monoclinic TaCrLaCaO6 in Pc, #7 | r2SCAN+U | ΔE to next VB (same spin) 0.00 eV
CsGd(NH2)4 in Cc | r²SCAN | ΔE to next VB (same spin) 0.01 eV